Calculated properties

Formula; Space group; System; Functional; Remark; E_form [eV]
thallium indium disulfide-II; R-3m; neutral Cu_i defect, 28-atom cell, from the pure elements; optB86b-vdW; doubtful: it includes the strain energy of another functional's geometry; 1.39
As3 Ga2 In1; P3m1; neutral V_Ga defect (site 1 of 4), 36-atom cell, from the pure elements; MACE-MPA-0+D3(BJ) (machine-learned potential); -; 2.78
GeSi4C4Sn; P3m1; neutral Si vacancy (site 3 of 4), 30-atom cell, from the pure elements; r²SCAN; -; 4.05
Al5 As7 Ga2; P1; neutral V_As defect (site 2 of 4), 28-atom cell, from the pure elements; revPBE; doubtful: it includes the strain energy of another functional's geometry; 3.36
Ni2TlS2; I4/mmm; neutral Tl vacancy, 25-atom cell, from the pure elements; r²SCAN; -; 0.52
Al3 Ga2 In1 P6; P31m; neutral In_Al defect, 36-atom cell, from the pure elements; TPSS; doubtful: it includes the strain energy of another functional's geometry; 0.93
Mo1 S1 Se1; P-6m2; neutral V_S defect, 24-atom cell, from the pure elements; SevenNet-l3i5+D3(BJ) (machine-learned potential); -; 3.19
In2GaAlO4; P-3m1; neutral O vacancy (next to 3 Ga), 32-atom cell, from the pure elements; MACE-MPA-0 (machine-learned potential); -; 3.86
Cd1 Mg5 O6; C2/m; neutral Cd_Mg defect (site 2 of 3), 36-atom cell, from the pure elements; PBE; -; 3.91
Hf1 Si4 Ti1 W2; Pmm2; neutral Ti_Hf defect, 32-atom cell, from the pure elements; PET-MAD-S 1.6 (machine-learned potential); doubtful: it relaxed to a cell whose proportions differ from the given one's by over 8%; -0.03
Hf3 O8 Zr1; P-4m2; neutral Zr_i defect, 48-atom cell, from the pure elements; PET-OMat-S+D3(BJ) (machine-learned potential); -; 3.46
Al1 C4 Si1 Ta6; P-6m2; neutral Al_i defect, 48-atom cell, from the pure elements; PBEsol; -; 2.84